crystal, space group, system, theory, remark, result
Al8 Pt5 Ru3, Pm-3m, -, DFT (PBEsol), doubtful, density of states N(E) averaged over approximately E_F ± 0.4 eV 0.433 states/eV per atom
Sb1 Sc2 Te1, R3m, -, DFT (PBEsol), -, density of states N(E) averaged over approximately E_F ± 0.4 eV 0.535 states/eV per atom
C2 Hf2 N1 Ti1, P3m1, "Se_C (next to 3 Hf and 3 Ti), substituted fraction x = 1/8", r2SCAN-L, -, density of states N(E) averaged over approximately E_F ± 0.4 eV 0.290 states/eV per atom
PdPS, P213, "neutral Pd-on-S antisite, 24-atom cell", HISS, -, density of states N(E) averaged over approximately E_F ± 0.4 eV 0.341 states/eV per atom
As1 Si2 Te3 Y6, P-1, -, DFT (PBEsol), -, density of states N(E) averaged over approximately E_F ± 0.4 eV 0.247 states/eV per atom
Nb1 Ru2 Zr1, P4/mmm, "Nb_Zr⁰, supercell of 32 atoms", r2SCAN+SOC, -, density of states N(E) averaged over approximately E_F ± 0.4 eV 0.796 states/eV per atom
Al1 O9 Sr3 Ti2, P-3m1, "V_O⁰ (next to 2 Ti), supercell of 45 atoms", r2SCAN+rVV10, -, density of states N(E) averaged over approximately E_F ± 0.4 eV 0.269 states/eV per atom
PtPd3P, C2/m, "Zn substituting for Pt, 1 in 6", r2SCAN+SOC, -, density of states N(E) averaged over approximately E_F ± 0.4 eV 0.400 states/eV per atom
Mg2 Pt9 Sb1, P4/mmm, -, optB86b-vdW, -, density of states N(E) averaged over approximately E_F ± 0.4 eV 0.625 states/eV per atom
delta-molybdenum mononitride, P63mc, "Al_Mo (site 1 of 2), substituted fraction x = 1/16", r2SCAN meta-GGA, -, density of states N(E) averaged over approximately E_F ± 0.4 eV 0.408 states/eV per atom
Mo1 Nb1 Ta6, Cmmm, "Nb_Ta⁰ (next to 8 Ta), supercell of 32 atoms", HSE06 hybrid DFT, -, density of states N(E) averaged over approximately E_F ± 0.4 eV 1.019 states/eV per atom
VAgAl2, P4/mmm, "neutral Al-on-Ag antisite, 32-atom cell", r2SCAN+D3(BJ)-ATM, -, density of states N(E) averaged over approximately E_F ± 0.4 eV 0.502 states/eV per atom
Ca1 Cu1 O2, P4/mmm, "Sn_Cu, 25% Sn-doped", HISS, -, density of states N(E) averaged over approximately E_F ± 0.4 eV 0.167 states/eV per atom
Pt1 Ru3 Si4 Y2, P-4m2, -, r2SCAN meta-GGA, -, density of states N(E) averaged over approximately E_F ± 0.4 eV 0.403 states/eV per atom
Np2 Se5, P42/nmc, "V_Se⁰ (4-fold site), supercell of 28 atoms", DFT-LDA, -, density of states N(E) averaged over approximately E_F ± 0.4 eV 2.036 states/eV per atom; near-E_F spin polarization 92.83 %; maximum atom-resolved spin moment 3.385 μB
La2Pt3Zn4In, P-4m2, "neutral La interstitial, 30-atom cell", r2SCAN meta-GGA, -, density of states N(E) averaged over approximately E_F ± 0.4 eV 0.527 states/eV per atom
Al2 Ga1 Zr1, P4/mmm, -, TM, -, density of states N(E) averaged over approximately E_F ± 0.4 eV 0.446 states/eV per atom
ZrNb2MoN4, P3m1, -, HSE06 hybrid DFT, -, density of states N(E) averaged over approximately E_F ± 0.4 eV 0.283 states/eV per atom
La2Ir4GaSi3, C222, "Gd substituting for La, 1 in 6", HSE06 hybrid DFT, -, density of states N(E) averaged over approximately E_F ± 0.4 eV 0.430 states/eV per atom; near-E_F spin polarization -0.79 %; total spin magnetic moment of the cell 7.438 μB; maximum atom-resolved spin moment 7.139 μB
Mo3 S7 Se1 Ta1, P3m1, -, HSE06+D3(BJ), -, density of states N(E) averaged over approximately E_F ± 0.4 eV 0.155 states/eV per atom
Zr3Nb2Sn3, P63/mcm, "neutral Nb vacancy, 32-atom cell", HSE06 hybrid DFT, -, density of states N(E) averaged over approximately E_F ± 0.4 eV 0.506 states/eV per atom
Cu1 Mg2 Ni1, Fm-3m, "Fe_Cu, substituted fraction x = 1/8", PBEsol+SOC, -, density of states N(E) averaged over approximately E_F ± 0.4 eV 0.542 states/eV per atom; total spin magnetic moment of the cell 2.865 μB; maximum atom-resolved spin moment 2.543 μB; max. abs. orbital moment on a single atom 0.172 μB
Mn1 Mo1 V2, Fm-3m, "Zn_Mn, substituted fraction x = 1/8", TM, -, density of states N(E) averaged over approximately E_F ± 0.4 eV 0.704 states/eV per atom
Ag5 Hg4, I4/mmm, -, OFR2, -, density of states N(E) averaged over approximately E_F ± 0.4 eV 0.283 states/eV per atom
Hf4Nb2C3N3, P2/m, "neutral Hf vacancy (site 2 of 2), 24-atom cell", HSE06 hybrid DFT, -, density of states N(E) averaged over approximately E_F ± 0.4 eV 0.176 states/eV per atom
Hf1 Mn8 Ni7, Cmmm, mid pair, DFT (PBEsol), "doubtful: the cells may differ in a second way, such as a distortion that only some of them made, so their differences needn't come from the stated change", density of states N(E) averaged over approximately E_F ± 0.4 eV 0.896 states/eV per atom; near-E_F spin polarization -26.53 %; pair interaction energy (negative = attractive) -0.179 eV
Co2 Ge1 P1 Sr1, I4mm, "Co_i⁰, supercell of 25 atoms", HSE06 hybrid DFT, -, density of states N(E) averaged over approximately E_F ± 0.4 eV 0.271 states/eV per atom
C3 Mo1 Si1 Ti1, P3m1, -, HSE12s, -, density of states N(E) averaged over approximately E_F ± 0.4 eV 0.176 states/eV per atom
S1 Zr2, P63/mmc, "Kr_i⁰, supercell of 24 atoms", HSE06 hybrid DFT, -, density of states N(E) averaged over approximately E_F ± 0.4 eV 0.401 states/eV per atom
Cu1 Ge4 Ni3 Y2, P-4m2, "V_Ge⁰ (site 1 of 3), supercell of 30 atoms", DFT (PBEsol), -, density of states N(E) averaged over approximately E_F ± 0.4 eV 0.518 states/eV per atom
Ba2 S1, P4/nmm, -, r2SCAN meta-GGA, -, density of states N(E) averaged over approximately E_F ± 0.4 eV 0.761 states/eV per atom
Ge3 Si3 V2 W1, C2, -, r2SCAN meta-GGA, -, density of states N(E) averaged over approximately E_F ± 0.4 eV 0.410 states/eV per atom; ΔH_mix relative to V2WSi6 (C222) and V2WGe6 (C222) 35.53 meV/atom